{"compound": "regular Si-Si bond with added 2 H near the interface of nitrided SiO2 on Si(001)", "system": "1.2 Å into the Si from interface 1", "method": "TASK", "remark": "one site in one model; a metastable level in HSE06; the same calculation in HSE06 missed its lab check", "transition level above valence band of Si (+2/+1) [eV]": 0.35}